First-principles data

Calculations on Zr migration by the interstitial mechanism in BN [F-43m] (zinc-blende, charge +4) with r²SCAN (remark: In r2SCAN a form with the displaced host atom further from the guest, or the host further rearranged, lies up to 0.6 eV below the lowest compact form) yield an E_mig for 3D diffusion of 3.83 eV.

Calculations on migration of the chromium interstitial in zinc-blende gallium antimonide (charge state +1, unpaired electrons: 5) with HSE06 yield a barrier to long-range migration in 3D of 0.42 eV.